DFT results

MgNa4Ge2Se6 (No. 5) was studied in r²SCAN, where its volume per atom equals 24.1 Å³/atom.